Calculated properties

In in place of Ga at the interface of Pd(001) on GaAs(001) (1.56×10¹⁴ per cm²) was studied in DFT-HSE06 (remark: an idealized interface; the same calculation in r2SCAN failed its lab check on Si and Ge), where its energy at the Ga site in bulk GaAs relative to the main interface site equals 0.09 eV, its relative energy ΔE at the substitutional Ga site in the third atomic layer of GaAs (main interface site taken as zero) equals 0.00 eV and its energy on the Ga site in the first atomic layer of GaAs relative to the main interface site equals 0.19 eV. R-3c GaBO3(10-11) on Fm-3m GeTe(100) was studied in r2SCAN+rVV10, where its interfacial work of separation equals 0.41 J m⁻², its minimum atom–atom distance between film and substrate equals 1.84 Å and its interface dipole (ID) equals -0.07 eV. Within DFT-r2SCAN, the TiNi/GaP(110) interface is found to have an interfacial energy per unit area (γ_int) of -0.07 J m⁻². Se substituting for As or P at the In0.5Ga0.5P/GaAs(001) interface (incorporated dose: 1.56x10^14 at/cm2) was studied in DFT-r2SCAN, where its energy of segregation to the interface from within GaAs equals -0.15 eV, its energy of segregation to the interface from within In0.5Ga0.5P equals 0.02 eV and its energy of partitioning from GaAs into In0.5Ga0.5P equals -0.18 eV. cubic TbHg(110)/orthorhombic AlGaN2(100) [wurtzite (11-20)] was studied in r2SCAN+rVV10 (remark: this method failed a lab check: work of separation), where its interfacial work of separation equals 2.12 J m⁻². Cmcm ZrSi2(021) on P-3m1 Mg3Sb2(10-11) was studied in r2SCAN+rVV10 with HSE06 band edges (remark: this method failed a lab check: a barrier's change between two metals on one substrate), where its Ec − EF at the interface equals 0.33 eV and its EF − Ev at the interface equals 0.19 eV. Within r2SCAN with HSE06 band edges, ZrW2 on Si(001) (remark: this method failed its lab check) is found to have an Ec − EF at the interface of 0.28 eV and an EF − Ev at the interface of 0.84 eV. Ag(111) on N-ended Ta2N(11−21) (ε-Fe2N structure) was studied in r2SCAN+rVV10, where its interfacial work of separation equals 1.41 J m⁻², its work of adhesion (lesser of the work of separation and twice the metal surface energy) equals 1.41 J m⁻², its contact angle θ equals 82 deg and its equilibrium interface separation deq equals 1.93 Å. Within r2SCAN+rVV10 with HSE06 band edges, cubic BaO(100) on hexagonal WSe2(0001) is found to have a valence band lineup (BaO measured from WSe2) of 0.22 eV and a conduction band lineup (BaO measured from WSe2) of 2.03 eV. Within r2SCAN+rVV10, monolayer PbI2 on Sn(101) is found to have a work of adhesion W_adh for rigid separation of 0.231 J m⁻², an interfacial separation d_int of 3.516 Å, a contact work function of 4.152 eV and a ΔE_vac on adding the sheet of -0.098 eV. cubic CaO(100)/cubic ZnS(100) was studied in r2SCAN+rVV10, where its interfacial work of separation equals 0.91 J m⁻², its minimum atom–atom distance between film and substrate equals 1.96 Å and its interface dipole (ID) equals -2.23 eV. Within r2SCAN with HSE06 band edges, the Nb4N5/3C-SiC(100) interface (remark: this method failed its lab check) is found to have an Ec − EF at the interface of 1.03 eV and an EF − Ev at the interface of 1.20 eV. Zn(0001) on BN(0001) (layered boron nitride structure) was studied in r2SCAN+rVV10 (remark: this method failed its lab check), where its interfacial work of separation equals 0.41 J m⁻², its work of adhesion (lesser of the work of separation and twice the metal surface energy) equals 0.41 J m⁻² and its contact angle θ equals 107 deg. a vertical WSeS/SnS heterostructure of monolayers was studied in r2SCAN+rVV10 with HSE06 band edges (remark: this method failed a lab check: barrier for holes), where its valence band lineup (SnS measured from WSeS) equals 0.723 eV. Re3Pb/a-HfO2 was studied in DFT-r2SCAN (remark: a learned potential made the glass; this method failed a lab check: effective work function on HfO₂), where its effective work function of the metal on the dielectric equals 4.477 eV. P63/mmc VP(10-10) on P6/mmm VB2(10-12) was studied in r2SCAN+rVV10, where its interfacial work of separation equals 4.72 J m⁻², its minimum atom–atom distance between film and substrate equals 1.94 Å and its contact potential difference (CPD) equals 1.08 eV.